Ti3Mn3InSb (Amm2, No. 38), biaxially strained by +0.8% in the (001) plane
functional: AM05
remark: doubtful
density of states N(E) averaged over approximately EF ± 0.2 eV: 0.877 states/eV per atom
spin polarisation of the electronic states near the Fermi level: -13.21 %
maximum site-projected spin moment: 2.385 Bohr magnetons

Ta2O5 (I4/mmm), at 4.5 GPa
functional: DFT (PBE)
ΔV/V0: -3.046 %

CdCaO2 (P-4m2, No. 115)
functional: PET-OMat-S (machine-learned potential)
remark: without LO-TO splitting
maximum zone-center phonon frequency (no LO-TO splitting): 430 cm-1

Ge2Si (C2/m)
functional: DFT (PBEsol)
lowest Γ-point phonon frequency excluding acoustic modes (imaginary reported as negative): 82.17 cm-1

Fe2CoPtNi4 (Pmm2, No. 25), +4.5% [010] uniaxial strain
functional: DFT (PBEsol)
maximum first-shell bond length around platinum: 2.602 Å
strain averaged over the two transverse directions: -1.409 %

ordered GaTe0.5Se0.5, two-dimensional structure, uniaxial ε = +4.5% along the shortest lattice translation
functional: DFT (r2SCAN)
remark: doubtful
CBM depth below vacuum: 4.33 eV

K3Cl2Br (I4/mmm, No. 139), +3% [110] uniaxial strain
functional: DFT (PBE)
strain-induced change in total energy: 2.546 meV per atom
uniaxial tensile stress (negative in compression): 0.784 GPa

GeSc2Se2Te2 (Imm2)
functional: PET-OMAD-S (machine-learned potential)
volume per atom: 25.4 Å³ per atom

WCrO6, two-dimensional structure
functional: DFT (PBEsol)
remark: doubtful
IP: 8.97 eV

In3Cu5O4 (C2/m, No. 12)
functional: DFT (PBEsol)
remark: doubtful: it includes the strain energy of another functional's geometry
ΔEf: -0.37 eV/atom

NaZnAs (P4/nmm)
functional: DFT (PBEsol)
Voigt–Reuss–Hill shear modulus: 23.38 GPa
Young's modulus (Voigt–Reuss–Hill average): 59.17 GPa
stiffness matrix element C11: 100.4 GPa
stiffness matrix element C12: 15.45 GPa
stiffness matrix element C13: 21.21 GPa

MnFe2Co3 (Pmmm, No. 47)
functional: MEAM (force field)
Voigt–Reuss–Hill shear modulus: 52.43 GPa
Young's modulus (Voigt–Reuss–Hill average): 144.3 GPa
ν_VRH: 0.376
polycrystalline longitudinal elastic wave velocity vl: 5.652 km s⁻¹
aggregate shear-wave velocity VS: 2.517 km s⁻¹
θD from elastic constants: 374.8 K